Formula & Symmetry & System & Method & Remark & Isotropic HFCC for ¹³C [MHz] & ¹³C anisotropic hyperfine parameter b (A∥ = a + 2b) [MHz] \\
\hline
4H-SiC & P6$_{3}$mc & Be–S complex (BeSi–SC), 4H polytype, charge +1, spin 1/2, on the hexagonal site of Si and the quasi-cubic site of C, about C1 symmetry, nucleus: C with 4 Si at 1.88 to 1.89 Å, 2.98 Å from the atom with the most spin & r²SCAN on HSE06 geometries & in a test radical the isotropic part was over 25% off the all-electron value & 10.6 & 5.67 \\